DFT results

TiMoCN (P-3m1), Nb substituting for Ti (next to 6 N), 1 in 8
functional: HSE06
density of states within about 0.4 eV of the Fermi energy: 0.352 states/eV per atom

Cu2HgSiSe2Te2 (No. 5), chlorine replacing selenium (Cl_Se), 1 in 8
functional: r²SCAN+SOC
remark: doubtful: it includes the strain energy of another functional's geometry
ΔE_sub: 0.42 eV

CsAuF6 (R-3), (11-20) surface, 8.0 Å film
functional: HSE06
surface energy σ: 0.07 J/m^2

Co2Al5 (No. 194), rhodium replacing cobalt (Rh_Co) (6-fold site), 1 in 8
functional: LDA
remark: doubtful: it includes the strain energy of another functional's geometry
ΔE_sub: -0.40 eV